Computed values

[ωB97M-V//ωB97X-D3(BJ)] the gas-phase dissociation TaF5(CO)⁻ → TaF4(CO)⁻ + F (remark: not checked against measurements): D(0 K) = 5.49 eV
[a collision-limit estimate on PBE0-D3(BJ)] gas-phase reaction [ZnMe(OiPr)]2 → 2 ZnMe(OiPr) (remark: not checked against measurements): log10 of an upper bound on the high-pressure rate constant in s⁻¹ at 200 °C = 2.8, log10 of an upper bound on the high-pressure rate constant in s⁻¹ at 300 °C = 5.7, log10 of an upper bound on the high-pressure rate constant in s⁻¹ at 400 °C = 7.8
[transition-state theory on r2SCAN+rVV10] bare molybdenum(110), H2O adsorbed on a full inhibitor layer of 3-hexyne (bound by hexyne → C6H9* + ½ H2; 3.3 per nm²), 10 Pa gas pressure, 1.54 nm² cell (remark: this method missed its lab check on layers' densities and losses): log₁₀ of the equilibrium fractional surface coverage of the undissociated molecule at 250 °C, reactions excluded = -7.7
[r2SCAN+rVV10] 4-cation-layer unsupported (001) slab of anatase TiO2 (space group I41/amd), unpassivated (remark: not checked against measurements): average bond length in cation layer 1 from the surface (averaged over both surfaces) = 1.879 Å, average bond length in cation layer 2 from the surface (averaged over both surfaces) = 1.944 Å
[HSE06 on r2SCAN geometries] a-GaZnO (Ga:Zn = 1:1), O atom (bonded to 2 Ga and 1 Zn at 1.86 to 1.96 Å) (the higher in coupling of 2 such), no defects, quench #1 (remark: such values missed their lab check; a learned potential made the glass): ¹⁷O QCC (C_Q) = 6.65 MHz
[ωB97M-V/SMD//B3LYP-D4] aqueous cleavage of the Ga-O bond of [Ga(OH)3-OSi(OH)3]⁻ (a cluster model of a silicate of Ga) by F⁻, microsolvated by 3 extra waters, 1 mol/L etchant, metal binds the entering ligand first (remark: this method missed its lab check; the change with temperature is unreliable; continuum solvation is poor at so high a charge; the metal has fewer neighbors than in many solids, so may react far more easily than its film; the metal may hold too few waters; ωB97M-V's barriers on metals are below measured ones; forms with a further bridge, which can be much lower, were left out): maximum Gibbs energy rise from the reactants or any minimum to a later transition state at 80 °C = 72.3 kJ/mol, log10 k (Eyring, per bond, k in s⁻¹, 80 °C, 1 M etchant) = 2.2
[r²SCAN] Si3Ge (P-4m2) doped with gallium to 3.8×10²⁰ cm⁻³ (3.12% of the germanium sites), ordered alloy, periodic dopants in charge state q = 0, undoped lattice parameters from r2SCAN, w/o SOC (remark: not checked against measurements): rigid-band E_V − E_F of the undoped host at the same hole density = 0.187 eV, g(E_F) of the undoped host in the rigid-band model at equal hole concentration = 3.4e+21 per eV per cm³
[binary-encounter-Bethe (BEB) theory on Hartree-Fock orbitals with an ωB97M-V threshold] gaseous SnH2(NH2), name: amidodihydridotin (remark: not checked against measurements): ⟨σ_ion v⟩ for Maxwellian electrons at kT_e = 2 eV = 4.9e-16 m³/s, ⟨σ_ion v⟩ for Maxwellian electrons at kT_e = 3 eV = 2.9e-15 m³/s, ⟨σ_ion v⟩ for Maxwellian electrons at kT_e = 5 eV = 1.5e-14 m³/s, ⟨σ_ion v⟩ for Maxwellian electrons at kT_e = 10 eV = 6.4e-14 m³/s
[RPBE on r2SCAN geometries] cubic BeCu (Pm-3m), slip by 1/2[1-11] on the (110) plane (remark: not checked against measurements): γ_us (normal and lateral relaxation) = 644 mJ/m²
[ωB97X-D3(BJ)] the reactant complex of the gas-phase ligand exchange Rh(CH2CHCH2)(CO)2 + AlH3 → RhH(CO)2 + AlH2(CH2CHCH2), singlet: interatomic distance R(Rh-C) for the bond cleaved during the reaction = 2.16 Å, Mayer bond index of the Rh-C bond that the reaction cleaves = 1.67, interatomic distance R(Al-H) for the bond cleaved during the reaction = 1.60 Å, Mayer bond index of the Al-H bond that the reaction cleaves = 0.93, Rh–H distance (bond formed in the reaction) = 3.23 Å, Rh-H Mayer bond order (bond formed by the reaction) = 0.03
[HSE06-D3(BJ)//r2SCAN+rVV10] Ge(110), with one H on each top Ge atom, etch step (*Ge)(*GeH)GeF2 + F2(g) → (*Ge)GeF3 + *GeHF (F2 breaking the Ge-Ge chain bond; once the site has reacted with 1 HF), 1.36 nm² cell (remark: its k-points omit Γ, so the gap may be too wide): computed HOMO–LUMO gap of the thin slab before the step, including surface states = 2.40 eV, slab HOMO energy vs. vacuum before the reaction step = -5.41 eV, lowest unoccupied level of the slab relative to the vacuum level before reaction = -3.01 eV, computed electronic band gap of the product-adsorbed thin slab, with surface states included = 2.42 eV
[CCSD(T)//ωB97X-D3(BJ)] gaseous Re(NH2), name: amidorhenium (remark: not checked against measurements; a structure keeps a stray imaginary mode): electron affinity E(optimized neutral) − E(optimized anion) = 0.84 eV